| Crystal | Symmetry | Case | Functional | Result |
|---|---|---|---|---|
| zirconium tin sulfide (ZrSnS₃) | Pnma, No. 62 | substitutional indium impurity at the tin site (InSn) | r2SCAN+rVV10 with HSE06 band edges | ε(+1/0) − Ev 0.60 eV; Ec − ε(+1/0) 0.92 eV; ε(0/-1) − Ev 0.75 eV; Ec − ε(0/-1) 0.78 eV |
| lanthanum tin phosphide (La₆SnP₄) | Cmcm, No. 63 | (100) surface plane, terminated by La₆SnP₄ over La₆SnP₄ | r2SCAN+rVV10 | work function Φ 2.8 eV |